{"formula": "V2Br3Cl", "sg": "C2/m", "xc": "r2SCAN+U+rVV10", "formation energy per atom [eV per atom]": -1.31}
{"formula": "Na2CeInSe4", "sg": "P2/m", "xc": "r2SCAN+rVV10", "formation energy per atom [eV per atom]": -1.44}
{"formula": "TiV2Co", "sg": "Immm", "xc": "DFT-r2SCAN", "formation energy per atom [eV per atom]": -0.13}
{"formula": "K6Mg2O5", "sg": "C2/m", "xc": "DFT-r2SCAN", "formation energy per atom [eV per atom]": -1.65}
{"formula": "CoZn4", "sg": "I4/m", "xc": "DFT-r2SCAN", "formation energy per atom [eV per atom]": -0.03}
{"formula": "CuSc6Se5", "sg": "C2/m", "xc": "DFT-r2SCAN", "formation energy per atom [eV per atom]": -1.57}
{"formula": "C7H7IN2O3", "sg": "P-1", "xc": "r2SCAN+rVV10", "formation energy per atom [eV per atom]": -0.15}
{"formula": "SmHP4O12", "sg": "P-1", "xc": "DFT-r2SCAN", "formation energy per atom [eV per atom]": -2.50}
{"formula": "Zn3B7O13Cl", "sg": "R3c", "xc": "DFT-r2SCAN", "formation energy per atom [eV per atom]": -2.36}
{"formula": "Mn4ZnSiC2", "sg": "P-6m2", "xc": "DFT-r2SCAN", "formation energy per atom [eV per atom]": -0.10}
{"formula": "Y3Mg7Cu2", "sg": "R-3m", "xc": "DFT-r2SCAN", "formation energy per atom [eV per atom]": -0.07}
{"formula": "Tl3Cu2HgF9", "sg": "C2", "xc": "r2SCAN+U", "formation energy per atom [eV per atom]": -1.86}
{"formula": "Ni2Pt", "sg": "C2/m", "xc": "DFT-r2SCAN", "formation energy per atom [eV per atom]": -0.09}
{"formula": "CaSb2Te4", "sg": "R-3m", "xc": "r2SCAN+rVV10", "formation energy per atom [eV per atom]": -0.60}
{"formula": "LuPtAs", "sg": "P63/mmc", "xc": "DFT-r2SCAN", "formation energy per atom [eV per atom]": -1.26}
{"formula": "CsPuGeS3", "sg": "P21/m", "xc": "r2SCAN+rVV10", "formation energy per atom [eV per atom]": -1.40}
{"formula": "BaBiNbO6", "sg": "P-31c", "xc": "DFT-r2SCAN", "formation energy per atom [eV per atom]": -2.25}
{"formula": "Cu13Zn3", "sg": "P-6m2", "xc": "DFT-r2SCAN", "formation energy per atom [eV per atom]": -0.06}
{"formula": "La2Co2Rh3B4", "sg": "Fmmm", "xc": "DFT-r2SCAN", "formation energy per atom [eV per atom]": -0.61}
{"formula": "Rb2Li2NpTe4", "sg": "C2/m", "xc": "r2SCAN+rVV10", "formation energy per atom [eV per atom]": -1.26}
{"formula": "Co6AlSi", "sg": "P4/mmm", "xc": "DFT-r2SCAN", "formation energy per atom [eV per atom]": -0.24}
{"formula": "MoNi14Pt", "sg": "Amm2", "xc": "DFT-r2SCAN", "formation energy per atom [eV per atom]": 0.03}
{"formula": "RbNaNbCl6", "sg": "P-31c", "xc": "r2SCAN+rVV10", "formation energy per atom [eV per atom]": -1.87}
{"formula": "La3Ni2Si2", "sg": "Immm", "xc": "DFT-r2SCAN", "formation energy per atom [eV per atom]": -0.63}